First-principles data

Within DFT (PBEsol), hexagonal TiPdGe (space group #189) (-1% uniaxial strain along [11-20]) (remark: without LO-TO splitting) is found to have a maximum zone-center phonon frequency (no LO-TO splitting) of 269 1/cm.
Within DFT (r2SCAN), trigonal ordered Cd0.375Hg0.25Zn0.375S (space group #156) (-2% biaxial strain in the (0001) plane) (remark: without LO-TO splitting) is found to have a maximum zone-center phonon frequency (no LO-TO splitting) of 345 1/cm.
Ca2Pd3As (space group R-3m) was studied in TM, where its average volume per atom equals 18.5 Å3/atom.
tetragonal ZrWMo (space group #107) was studied in r²SCAN+rVV10, where its calculated band gap Eg equals 0.00 eV.
tetragonal Co2PtNi (space group #139) (-3% biaxial strain in the (100) plane) was studied in DFT (r2SCAN), where its wavenumber of the lowest-lying optical phonon at the Brillouin zone centre (negative if imaginary) equals 157.4 1/cm.
Within DFT (LDA), ScCuAg2 (space group P4mm) is found to have a formation energy from the elements of -0.15 eV per atom.
tetragonal Rb2ZrBr5I (space group #107) was studied in DFT (r2SCAN) (remark: doubtful), where its hole eff. mass (directional harmonic avg.) equals 0.951 m_0.
VPd5 (space group Cmmm) was studied in hybrid DFT (HSE06), where its calculated band gap Eg equals 0.00 eV.
Within MACE-MPA-0 (machine-learned potential), tetragonal CaCuGa6 (space group #123) is found to have a c44 of 24.19 GPa, a Poisson's ratio (Voigt–Reuss–Hill average) of 0.314, a polycrystalline longitudinal elastic wave velocity vl of 3.885 km/s, a polycrystalline shear wave velocity of 2.024 km/s and an elastic-constant Debye temperature TD of 252.7 K.
Within DFT (r2SCAN), rhombohedral ordered Cd0.8Zn0.2S0.2Te0.8 (space group #160) is found to have a calculated band gap Eg of 0.74 eV.
MgCdZnS3 (space group P63mc) was studied in DFT (PBEsol), where its K0 equals 64 GPa.
Within SevenNet-0 (machine-learned potential), orthorhombic Ti3TaNi2 (space group #42) is found to have an average volume per atom of 15.0 Å3/atom.
Within MACE-MPA-0 (machine-learned potential), orthorhombic NbIrZn (space group #63) is found to have a formation energy from the elements of -0.44 eV per atom.
tetragonal Rb2CrF4 (space group #139) was studied in DFT (PBEsol) (remark: without LO-TO splitting), where its maximum zone-center phonon frequency (no LO-TO splitting) equals 406 1/cm.
Within HISS, monoclinic ordered Sr0.75Ca1.25As (space group #5) (+2.25% shear strain between [010] and [001]) is found to have an elastic strain energy of -0.293 meV per atom and a shearing stress of 0.496 GPa.
Within DFT (PBEsol), cubic RuNi3Si8 (space group #221) (+2.4% biaxial strain in the (001) plane, other dimensions held) is found to have a density of states N(E) averaged over approximately EF ± 0.4 eV of 0.257 states/eV per atom and an avg. in-plane stress (+ = tension) of 7.780 GPa.
As measured, unstrained BaSi2 (phase not stated) has a band gap of 1.3 eV (indirect, approximate). Within OFR2, trigonal BaSi2 (-2.4% uniaxial strain along [0001]) is found to have a calculated band gap Eg of 0.00 eV.
Within DFT (PBEsol), trigonal LiIrSe2 (space group #164) (remark: doubtful) is found to have a static relative permittivity of 20.0.
triclinic Mg2Zn3CdSe6 (space group #1) was studied in DFT (r2SCAN), where its CBM effective mass equals 0.16 m_0.
Within DFT (r2SCAN), tetragonal ordered Na0.5Li0.5InTe2 (space group #82) is found to have a static relative permittivity of 8.7.
Al4GaPAs4 (space group R3m) was studied in PET-MAD-S 1.6 (machine-learned potential), where its K0 equals 70 GPa.
Al2LaZn3 (space group P6/mmm) was studied in DFT (r2SCAN), where its average volume per atom equals 18.6 Å3/atom.
ZnIn2 (space group Cmmm) was studied in hybrid DFT (HSE06), where its calculated band gap Eg equals 0.00 eV.
Within AM05, cubic LaCd2 (space group #227) is found to have a density of states N(E) averaged over approximately EF ± 0.2 eV of 0.654 states/eV per atom.